Simulation summary

gas-phase reaction Fe(thd)2 → Fe(thd) + thd, thd: 2,2,6,6-tetramethyl-3,5-heptanedionato
functional: r2SCAN-D4//PBE0-D3(BJ)
remark: not checked against measurements; a ground state's spin is unsure
bond dissociation energy at 298 K (as an enthalpy): 486.1 kJ mol⁻¹

MoO2Br2* → MoO2Br* + Br* on Mo(110) precovered with 3.6 C2H5/nm², 1.12 nm² cell
functional: r2SCAN+rVV10//rev-vdW-DF2
remark: the same calculation in rev-vdW-DF2 missed its lab check on clean surfaces' barriers; the layer rearranges into a higher form than its reference, and a lower one may exist; the barrier may be too high, as the path starts above the reactants' lowest state; the saddle has no imaginary mode on a rigid slab
activation barrier relative to the adsorbed reactant: 0.78 eV

Sc-substituted m-phase ZrO2 (P21/c) with a Sc cation fraction of 6.25% and a compensating O-vacancy fraction of 1.56%, clamped to the polar phase's (001) plane at +2% biaxial strain, in its own lowest orientation, one quasi-random Zr30Sc2O63 cell
functional: LDA
remark: not checked against measurements
shortest lattice parameter of the pseudocubic cell: 5.108 angstrom
median of the three pseudocubic lattice parameters: 5.115 angstrom
longest pseudocubic lattice parameter: 5.305 angstrom

gaseous GeH4, name: germane
functional: PBE0-D3(BJ)//ωB97X-D3(BJ)
remark: not checked against measurements
adiabatic ionization energy (AIE) including structural rearrangement of the cation: 10.22 eV

the product complex of the gas-phase abstraction MoO2Cl2 + SiCl3 → MoO2Cl + SiCl4, doublet
functional: ωB97M-V//ωB97X-D3(BJ)
remark: not checked against measurements
H(298 K) − ΣH(free reactants, 298 K): -93.8 kJ mol⁻¹

RhCl2 adsorbed on Rh(211) already carrying 3.7 Cl adatoms per square nanometre, 1.07 nm² cell
functional: rev-vdW-DF2
remark: this method missed its lab check on clean surfaces
energy of formation from Rh(s), HCl(g) and H2(g): -1.90 eV
change in E_ads with respect to the pristine surface (positive = less strongly bound): 0.52 eV

CCHCCH2O* + O* -> CCHCCHO* + OH* on Ru (10-11)
functional: rev-vdW-DF2
remark: not checked against measurements
reaction energy with each species adsorbed separately: 0.19 eV

Ga-Gd co-doped wurtzite AlN with 8.33% Ga and 8.33% Gd on the cation sites, stress-free, one quasi-random Al40Ga4Gd4N48 cell, single domain
functional: LDA
remark: not checked against measurements
second-order elastic constant C11: 342 GPa
second-order elastic constant C12: 141 GPa
second-order elastic constant C13: 117 GPa
second-order elastic constant C33: 328 GPa
second-order elastic constant C44: 95 GPa

the gas-phase dissociation PtBr(CO)⁺ → Pt(CO) + Br⁺
functional: ωB97M-V//ωB97X-D3(BJ)
remark: not checked against measurements
dissociation energy (T = 0 K): 4.77 eV

gaseous XeF4, name: xenon tetrafluoride
functional: binary-encounter-Bethe (BEB) theory on Hartree-Fock orbitals with an ωB97M-V threshold
remark: not checked against measurements
total EI cross section (15 eV): 0.0784 Å²
total EI cross section (20 eV): 0.667 Å²
total EI cross section (30 eV): 2.87 Å²
total EI cross section (50 eV): 5.50 Å²
total EI cross section (70 eV): 6.67 Å²
total EI cross section (100 eV): 7.25 Å²

beta-trisilicon tetranitride, carbon substituting for nitrogen (CN), on the N site with 3 Si neighbours at a mean 1.73 Å, net spin 0 μB at charge +1 and 1 μB at charge 0
functional: DD-r2SCAN
remark: such values missed their lab check
vertical emission energy for radiative capture of an electron by the defect in charge state +1: 1.84 eV
vertical excitation energy from the defect level to the CBM, initial charge state 0: 6.78 eV
vertical optical emission energy, defect to valence band, charge 0 before capture: 0.17 eV
Franck-Condon photoionization energy for hole release from charge +1: 5.11 eV

non-crystalline Al2O3 with 7.2 surface OH groups per square nanometer, reaction [C4H10N]* + MoO2Cl2 → Cl* + [C4H10N]MoO2Cl at a full inhibitor layer of butylamine (bound by BuNH2 + OH* → C4H10N* + H2O; 3.6 per nm²), 1.11 nm² cell
functional: optB88-vdW//r2SCAN+rVV10
remark: not checked against measurements; from a constrained structure, not a true saddle; one patch of a glass that a learned potential made; the slab has a lower form
transition-state energy referenced to the reactants at infinite separation: 0.55 eV
activation energy Ea referenced to the adsorbed state: 1.53 eV

O loss from gas-phase CF3NO⁺ to give rearranged CF3N⁺, parent molecule: trifluoronitrosomethane
functional: ωB97M-V//ωB97X-D3(BJ)
remark: not checked against measurements
dissociation energy (T = 0 K): 6.27 eV

gaseous Si(OEt), name: ethoxosilicon
functional: ωB97M-V without VV10//ωB97X-D3(BJ)
net dipole moment: 1.70 D

hydroxylated monoclinic HfO2(-111), with 2.3 terminal OH and 2.3 bridging OH per nm², band of the O-H stretch of OH bonded to Hf (one mode per cell) at the reacting site before the step O-H* + Hf(OMe)4 → O-Hf(OMe)3* + MeOH, 1.3 nm² cell
functional: PBEsol
remark: not checked against measurements
infrared intensity per cell for polarization perpendicular to the surface: 11 km/mol

an O vacancy in amorphous In-Ga-Zn oxide (In:Ga:Zn = 3:2:1), mean over 3 sites with 1 In + 1 Ga + 1 Zn around the O site
functional: HSE06
remark: a learned potential made the glass; not checked against measurements
lowest single-hop barrier, charge +2, vacancy moving: 0.46 eV

molecular O2 at an interstitial site in a-In-Ga-O (In:Ga atomic ratio 1:2), at a site beside a void where it rests at charge 0 as a triplet O2 molecule, with O bonded to no metal, and O bonded to no metal, Fermi level at the conduction band minimum, against O2 gas
functional: HISS
remark: a learned potential made the glass; not checked against measurements, and a related check on crystals missed; without dispersion; one site in one model; includes a lasting rearrangement of the glass
energy of formation for charge state -2: -1.52 eV

GaN(10-10) surface without adsorbates, reaction GeH4(g) → GeH3* + H* (dissociative adsorption; GeH3 goes to the N atom and H to the Ga atom) at two bonded surface atoms (bare Ga and bare N), 1.32 nm² cell
functional: r2SCAN+rVV10
remark: not checked against measurements
ΔE_ads before reaction (negative if bound): -0.47 eV
reaction energy relative to the separated reactants: -2.04 eV
energy of reaction from isolated reactants to product, at the best site identified: -2.35 eV

hydroxylated MgO(111), with 13.1 bridging OH per nm², etch step *Mg + *OH + HCl(g) → *Mg-Cl + H2O(g) (HCl turning OH into H2O), 0.91 nm² cell
functional: r2SCAN+rVV10
length of the newly formed Mg–Cl bond in the product: 2.62 angstrom

4H-carborundum in P6_3mc, no. 186, platinum interstitial (Pt_i), in the growth that favours it most, with chemical potentials relative to the elements of -0.86 eV for Pt
functional: r2SCAN with HSE06 band edges
remark: a lower state may be missing; not checked against measurements
E_f(q = +2, EF = E_VBM): 7.29 eV
E_f(q = +1, EF = E_VBM): 8.11 eV
E_f(q = 0, EF = E_VBM): 9.26 eV

polar orthorhombic (Pca21) ZrO2 with Si on 3.12% of the cation sites, stress-free, one quasi-random Zr31SiO64 cell
functional: LDA
remark: not checked against measurements
Hill bulk modulus, BH: 213 GPa
Hill-averaged shear modulus: 101 GPa

(2×1)-reconstructed Si(100) surface with one H per dimer atom, to which 3.4 HCl per nm² are then added, recoil ejection of Cl from the surface, kick along the outward normal to the Cl atom, which has 1 Cl-Si bond to the surface and is outermost, 1.18 nm² cell at 0 K
functional: r2SCAN molecular dynamics
remark: this method missed its lab check on differences between elements' cohesive energies
threshold recoil energy (at which the Cl leaves as Cl3Si): 4.65 eV

Al(CH3)3Cl* → Al(CH3)3* + Cl* on the Al-terminated RuAl(100) surface
functional: harmonic transition-state theory on optB88-vdW//rev-vdW-DF2
remark: the same calculation in rev-vdW-DF2 missed its lab check on barriers; an adsorbate has partly split
log10 k_fwd (s⁻¹) at 200 °C: 12.4
log10 k_fwd (s⁻¹) at 300 °C: 12.4
log10 k_fwd (s⁻¹) at 400 °C: 12.4

clean Cu(111), butyltrihydroxysilane adsorbed, 0.88 nm² cell
functional: RPBE//r2SCAN+rVV10
remark: not checked against measurements; crowded by its periodic images
molecular ΔE_ads (negative for binding): 0.54 eV